First-principles data

The (11-20) surface of Al2BAs3 in P3m1 (7.7 Å film) was studied in PW91, where its theoretical band gap equals 0.93 eV.